Computed values

FeMnVTi [P4mm, tetragonal] / r2SCAN meta-GGA / wavelength of the reflectance dip 490 nm / reflectivity at the dip 49 %
Ca2Au6Si [Fm-3m] / r2SCAN meta-GGA / wavelength of the reflectance dip 540 nm / reflectivity at the dip 65 %
Y4CTe3 [Cmmm, orthorhombic] / r2SCAN+rVV10 / wavelength of the reflectance dip 440 nm / reflectivity at the dip 26 %
BiLa4Te2S [P2/m, monoclinic] / r2SCAN+rVV10 / wavelength of the reflectance dip 740 nm / reflectivity at the dip 18 %
SnPd4Ba2Sb3 [P-4m2, tetragonal] / r2SCAN meta-GGA / wavelength of the reflectance dip 480 nm / reflectivity at the dip 21 %
InCuPtY [F-43m, cubic] / r2SCAN meta-GGA / wavelength of the reflectance dip 440 nm / reflectivity at the dip 26 %
MoZrHf4 [C2/m, monoclinic] / r2SCAN meta-GGA / wavelength of the reflectance dip 440 nm / reflectivity at the dip 47 %
Zr3Te4 [C2/m] / r2SCAN+rVV10 / wavelength of the reflectance dip 680 nm / reflectivity at the dip 29 %
SnZnMg2 [P4/mmm, tetragonal] / r2SCAN meta-GGA / wavelength of the reflectance dip 720 nm / reflectivity at the dip 62 %
AgGeTeS [Cm] / r2SCAN+rVV10 / wavelength of the reflectance dip 570 nm / reflectivity at the dip 31 %
ScWB4 [Immm] / r2SCAN meta-GGA / wavelength of the reflectance dip 660 nm / reflectivity at the dip 48 %
Zr2NiSe4 [Cm, monoclinic] / r2SCAN meta-GGA / wavelength of the reflectance dip 480 nm / reflectivity at the dip 34 %
Au12CuMg3 [P4/mmm, tetragonal] / r2SCAN meta-GGA / wavelength of the reflectance dip 470 nm / reflectivity at the dip 49 %
Rh4YB [P6/mmm, hexagonal] / r2SCAN meta-GGA / wavelength of the reflectance dip 560 nm / reflectivity at the dip 59 %
AlRu2La2 [Immm, orthorhombic] / r2SCAN meta-GGA / wavelength of the reflectance dip 630 nm / reflectivity at the dip 52 %
shandite-type Pb2Ni3Se2 / r2SCAN meta-GGA / wavelength of the reflectance dip 700 nm / reflectivity at the dip 48 %
Al5CuPtSr [Imm2, orthorhombic] / r2SCAN meta-GGA / wavelength of the reflectance dip 720 nm / reflectivity at the dip 53 %
Ir3Y7 [P63mc, hexagonal] / r2SCAN meta-GGA / wavelength of the reflectance dip 540 nm / reflectivity at the dip 44 %
ZnRh2Cr [Fm-3m, cubic] / r2SCAN meta-GGA / wavelength of the reflectance dip 390 nm / reflectivity at the dip 54 %
MnNi2Cu [P4/mmm] / r2SCAN meta-GGA / wavelength of the reflectance dip 500 nm / reflectivity at the dip 49 %
Cu2Ba [P6/mmm, hexagonal] / r2SCAN meta-GGA / wavelength of the reflectance dip 530 nm / reflectivity at the dip 47 %
In3HgBa [I4mm, tetragonal] / r2SCAN meta-GGA / wavelength of the reflectance dip 580 nm / reflectivity at the dip 56 %
Co2ScSiB [I4mm, tetragonal] / r2SCAN meta-GGA / wavelength of the reflectance dip 450 nm / reflectivity at the dip 40 %
Zn6Ti [R-3m, rhombohedral] / r2SCAN meta-GGA / wavelength of the reflectance dip 540 nm / reflectivity at the dip 41 %